Ir$_{4}$As$_{4}$Te$_{3}$Se (space group R3) by r2SCAN meta-GGA → harmonic mean of the directional hole effective masses 0.355 m_e, highest Γ-point phonon frequency of the simulation cell 258.6 cm⁻¹, energy relative to the composition-weighted average of IrAsTe and IrAsSe in their P213 forms 19.68 meV per atom
HfZr$_{2}$Cu (space group P4/mmm), (001) in-plane biaxial strain of -0.8% by r2SCAN meta-GGA → lowest Γ-point phonon frequency excluding acoustic modes (imaginary reported as negative) 96.26 cm⁻¹
BaCu$_{2}$GeS$_{4}$ (space group P3$_{1}$21), (0001) in-plane biaxial strain of -0.8% by r2SCAN meta-GGA → low-frequency dielectric constant 10.3
Sc$_{2}$CuAgSn$_{2}$S$_{6}$ (space group Cm), [100] axis strained uniaxially by +2% by CAM-B3LYP → computed bandgap energy 4.00 eV
CaLaRu2Sn2 (space group P4mm), +4.5% biaxial strain in the (001) plane by r2SCAN+SOC → mean atomic volume 26.1 Å³ per atom
Co$_{2}$Ga$_{3}$ (space group P$\bar{3}$m1) by AM05 → computed bandgap energy 0.00 eV
SrBi2O4 (space group R-3m) by rVV10 → mean atomic volume 19.8 Å³ per atom
PtPdSn (space group C2/m) by r2SCAN meta-GGA → D$_{calc}$ 13.58 g/cm³, mean NN distance 2.734 Å, unit-cell edge length a 9.522 Å, unit-cell parameter b 3.973 Å, cell length c 5.584 Å, conventional unit-cell parameter β 103.3 °
Zr$_{2}$VB$_{4}$ (space group Immm), (001) in-plane biaxial strain of -1.2% by HSE06 hybrid DFT → computed bandgap energy 0.00 eV
Ti$_{2}$Ir$_{2}$Rh$_{3}$Pt (space group Fmmm) by HSE06 hybrid DFT → formation enthalpy -0.88 eV atom⁻¹
In$_{2}$Ga$_{3}$BSb$_{6}$ (space group Pmm2) by PET-MAD-S 1.6 (machine-learned potential) → formation enthalpy -0.04 eV atom⁻¹
NbZrS$_{2}$Te$_{2}$ (space group Cm) by r2SCAN meta-GGA → computed bandgap energy 0.00 eV
strontium zirconium oxide (SrZrO$_{3}$) (space group P2$_{1}$/m) by r2SCAN+D3(BJ)-ATM → formation enthalpy -3.47 eV atom⁻¹ [observed: SrZrO3 (Pnma): formation enthalpy = -1767.3 kJ/mol (298 K)]
YScAl2N4 (space group C2/m) by DFT (PBEsol) (remark: doubtful) → conduction-band effective mass 0.33 m_e
MgSnPAs (space group Cc) by mBJ → harmonic mean of the directional hole effective masses 0.330 m_e
Nb3VAu3 (space group P-6m2) by PET-OMat-S (machine-learned potential) (remark: not the ground state; doubtful: the cell and its end members may not have kept one structure) → energy relative to the composition-weighted average of Nb$_{4}$Au$_{3}$ and V$_{4}$Au$_{3}$ in their P6/mmm forms 37.54 meV per atom